[TM] Cs3F3O3W (R3, #146): volume = 21.2 Å³ per atom
[DFT-PBEsol] GaIrRhZn (F-43m, #216), (110) in-plane biaxial strain of -1.5%: near-Fermi-level density of states (DOS, window half-width ≈ 0.2 eV) = 0.243 states/eV per atom, average electron speed at the Fermi level = 9.096 10⁵ m/s, strain energy = 8.010 meV atom⁻¹, ⟨σ_∥⟩ (tension positive) = -6.663 GPa
[DFT-r2SCAN] AgF2Rb (R-3m, #166): volume = 24.5 Å³ per atom
[PET-OMat-S (machine-learned potential)] C4MoTaV2 (R3m, #160): bulk elastic modulus = 284 GPa
[DFT-PBEsol] Al5Ta3 (Cmmm, #65): volume = 16.1 Å³ per atom
[TASK] L12 Ir3Nb, (001)-plane biaxial strain: +2.25%, cell clamped out of plane: theoretical band gap = 0.00 eV
[DFT-r2SCAN] As2B4NSb (I-42m, #121), under 0.5 GPa pressure: theoretical band gap = 1.51 eV
[DFT-PBEsol] Al2CaZn2 (I4/mmm, #139): phonon contribution to the basal-plane electrical resistivity at room temperature = 7.701 μΩ·cm, phonon-limited resistivity along the c axis at room temperature = 9.827 μΩ·cm, λ_ep = 0.304, electron MFP at room temperature = 14.53 nm